interstitial H near the interface of Si3N4 on the polar faces of Al0.25Ga0.75N (0.1 Å into the amorphous Si3N4 from interface 2, the N face, (000-1), of Al0.25Ga0.75N against Si3N4, bonded to 1 N at charge +1, bonded to 1 Si at charge -1) was studied in HISS (remark: one site in one model; a metastable level in HSE06; the H stays a proton, with its electrons on the stack's own atoms; the same calculation in HSE06 missed its lab check), where its thermodynamic charge-state transition energy (+1/0) from the valence band top of Al0.25Ga0.75N equals 4.03 eV and its thermodynamic charge-state transition energy (0/-1) from the valence band top of Al0.25Ga0.75N equals 2.95 eV.

an O vacancy near the interface of SiO2 on the polar faces of Al0.25Ga0.75N (4.4 Å into the amorphous SiO2 from interface 1, the metal face, (0001), of Al0.25Ga0.75N against SiO2, at a site bonded to 2 Si) was studied in HISS (remark: one site in one model; includes a wider rearrangement of the stack; not converged with the cell's size; the same calculation in HSE06 missed its lab check), where its thermodynamic charge-state transition energy (+2/+1) from the valence band top of Al0.25Ga0.75N equals 2.95 eV and its thermodynamic charge-state transition energy (+1/0) from the valence band top of Al0.25Ga0.75N equals 3.79 eV.

interstitial O near the interface of Al2O3 on Al0.25Ga0.75N(0001) (4.8 Å into the Al0.25Ga0.75N from interface 1, the Ga face, (0001), of Al0.25Ga0.75N against Al2O3, bonded to 2 Al + 2 Ga at charge +2, bonded to 3 Al at charge -2) was studied in HISS (remark: one site in one model; includes a wider rearrangement of the stack; the defect moves or rebonds away from this site; the same calculation in HSE06 missed its lab check), where its thermodynamic charge-state transition energy (+2/0) from the valence band top of Al0.25Ga0.75N equals 1.60 eV and its thermodynamic charge-state transition energy (0/-2) from the valence band top of Al0.25Ga0.75N equals 3.59 eV.